Computed values

| Compound | System | Theory | Remark | Result |
|---|---|---|---|---|
| Zr at the Σ11 (113)[1-10] symmetric tilt grain boundary in fcc Cu | one solute atom per 0.85 nm² | r2SCAN | only its sign was checked against measurements | Rice-Wang change in the work of separation per solute atom (negative if embrittling) (solute left where the cleavage finds it) 0.25 eV; change in the work of separation per area (solute left where the cleavage finds it) 0.05 J/m² |
| Hf at the (10-11)[1-210] symmetric tilt grain boundary in hcp Ru | one solute atom per 0.66 nm² | PBEsol | only its sign in r2SCAN was checked against measurements | Rice-Wang change in the work of separation per solute atom (negative if embrittling) (solute at its most stable site on either fracture surface) -0.78 eV |
| Mg segregated to the Σ3(110) twist grain boundary of bcc Mo | areal solute density 1/0.84 nm⁻² | RPBE | only its sign in r2SCAN was checked against measurements | Rice-Wang change in the work of separation per solute atom (negative if embrittling) (solute at its most stable site on either fracture surface) -1.25 eV |